Calculated properties

## RuCu$_8$ in I4/mmm, tetragonal, at a pressure of 9 GPa
PET-MAD-S 1.6 (machine-learned potential) results
wavenumber of the lowest-lying optical phonon at the Brillouin zone centre (negative if imaginary): 146.2 cm⁻¹

## β-Ga2Se3 in Cc, +1.6% biaxial strain in the (001) plane
HSE06 hybrid DFT results
calculated direct band gap: 2.057 eV
strain energy E$_s$: 2.775 meV/atom
average in-plane stress (tensile positive): 1.048 GPa
experiment: unstrained Ga2Se3 (β, Cc): band gap 1.98 eV (300 K, electrical)